DFT-r2SCAN run on TiSi3C4 in P3m1 finished: formation energy = -0.28 eV atom⁻¹
DFT-r2SCAN run on ScPtGa in P-6m2 finished: N(E) within ~0.2 eV of E_F = 0.558 states/eV per atom, average v_F = 4.461 10⁵ m/s, ħω_p (directional average) = 4.478 eV, ω_p (basal plane) = 4.181 eV, c-axis Drude plasma frequency = 5.019 eV, (ρλ)_avg over directions = 13.42 10⁻¹⁶ Ω m²
DFT-HSE06 run on Al2PSb in No. 156, +1% (0001) biaxial strain finished: calculated band gap = 0.87 eV
DD-r2SCANH run on Mg3CdO4 in No. 65, under 10 GPa finished: calculated minimum direct band gap = 5.971 eV
MACE-MPA-0 (machine-learned potential) run on Sr2Ir2AlSi in No. 99 finished: formation energy = -0.64 eV atom⁻¹
DFT-r2SCAN run on ZrRhAu2 in P4/mmm finished: mean atomic volume = 17.2 A^3/atom
rVV10 run on TlCdFBr2 in P21/m, +0.5% biaxial strain in the (001) plane finished: calculated minimum direct band gap = 2.821 eV
DFT (LDA) run on TaPd2Ni in P4/mmm, -1.2% biaxial strain in the (001) plane finished: N(E) within ~0.2 eV of E_F = 1.649 states/eV per atom, average v_F = 1.903 10⁵ m/s, largest atomic spin magnetic moment = 0.000 μB, strain energy = 4.558 meV/atom, mean biaxial stress (tension positive) = -4.467 GPa
DFT-HSE06 run on NbRh5 in No. 65, +2.4% (001) biaxial strain finished: calculated band gap = 0.00 eV
DFT-PBEsol run on CuGaSeS in No. 9 finished: electron band mass = 0.08 m0
PET-MAD-S 1.6 (machine-learned potential) run on MoZr3Nb2N6 in P-6m2 finished: lowest Γ-point phonon frequency excluding acoustic modes (imaginary reported as negative) = 82.71 cm⁻¹
PET-MAD-S 1.6 (machine-learned potential) run on Be2Sn2P3As in No. 5 finished: mean atomic volume = 20.5 A^3/atom
DFT-PBEsol run on CrCdInF6 in No. 149 finished: electron band mass = 1.54 m0
DFT-HSE06 run on Au2SnInSb in No. 156 (remark: doubtful: it relaxed to a cell whose proportions differ from the given one's by over 8%) finished: incompressibility = 69 GPa
DFT-r2SCAN run on Cr3ReFe2Al2 in No. 69 finished: transverse acoustic velocity v_T in polycrystalline form = 3.946 km s⁻¹, Debye temperature from elastic constants = 571.8 K
DD-r2SCANH run on SnZrCl6 in R-3, +1.6% uniaxial strain along [0001] finished: calculated minimum direct band gap = 4.249 eV
MS-B86bl run on Fr2AgAsCl6 in Fm-3m, +1.2% biaxial strain in the (001) plane finished: mean atomic volume = 31.1 A^3/atom
PBEsol+D3(BJ) run on GaAlSeS in No. 156, -3% (0001) biaxial strain finished: calculated band gap = 0.94 eV
DFT-HSE06 run on Na2RhO2F in No. 164 finished: electron band mass = 1.17 m0
DFT-r2SCAN run on MgCu2Zn3 in No. 191 finished: density = 6.528 g cm⁻³, average distance from each atom to its closest neighbor = 2.564 Å, cell length a = 5.003 Å, c-axis length = 4.078 Å, avg. NN distance at the Cu site (6 neighbors) = 2.499 Å
DFT-PBEsol run on MgLaY in No. 107 finished: lowest Γ-point phonon frequency excluding acoustic modes (imaginary reported as negative) = 60.92 cm⁻¹
PET-MAD-S 1.6 (machine-learned potential) run on Ca2SnGeP4 in No. 82 finished: lowest Γ-point phonon frequency excluding acoustic modes (imaginary reported as negative) = 62.78 cm⁻¹
PET-MAD-S 1.6 (machine-learned potential) run on hexagonal gallium(III) nitride finished: lattice thermal conductivity at 300 K, averaged over x, y and z = 221.9 W/m·K, κ_L (⊥ c, 300 K) = 220.7 W/m·K, lattice thermal conductivity parallel to c (300 K) = 224.4 W/m·K, κ_l,avg (300 K, no isotope scattering) = 301.3 W/m·K [observed: thermal conductivity 2.2 W/(cm K) (wurtzite, 300 K), thermal conductivity 200 W/(m K) (single crystal, 1e+18 carriers per cm³, in the basal plane, 298 K, n-type, laser flash), thermal conductivity 200 W/(m K) (along c)]
DFT (LDA) run on cobalt arsenic sulfide (CoAsS) in No. 31 finished: lowest Γ-point phonon frequency excluding acoustic modes (imaginary reported as negative) = 162.0 cm⁻¹
DFT-r2SCAN run on IrGe in No. 166 finished: in-plane ρ_0 × λ (⊥ c) = 7.335 10⁻¹⁶ Ω m², out-of-plane (c-axis) ρλ product = 19.25 10⁻¹⁶ Ω m²
r2SCAN+rVV10 run on Co3Pt in Pm-3m finished: N(E) within ~0.2 eV of E_F = 0.691 states/eV per atom, average v_F = 4.144 10⁵ m/s, spin polarization near the Fermi level = -73.43 %, largest atomic spin magnetic moment = 2.071 μB
r2SCAN0 run on K3H2Br in No. 164 finished: calculated minimum direct band gap = 5.797 eV
DFT-HSE06 run on AgIn2 in P4/mmm (remark: doubtful) finished: average v_F = 12.44 10⁵ m/s
DFT-HSE06 run on KNaGa2Si2 in No. 99 finished: calculated band gap = 0.00 eV
PET-OMat-S (machine-learned potential) run on Ta4Rh3 in No. 191 finished: lowest Γ-point phonon frequency excluding acoustic modes (imaginary reported as negative) = 50.64 cm⁻¹
PBEsol+DMFT run on Hf2PdTe6 in No. 148 finished: calculated band gap = 0.00 eV
r2SCAN+D3(BJ)-ATM run on Na5LiO6 in No. 155 (remark: doubtful: the cell and its end members may not have kept one structure) finished: mixing enthalpy with respect to P-6m2 LiO and P-6m2 NaO = 67.68 meV/atom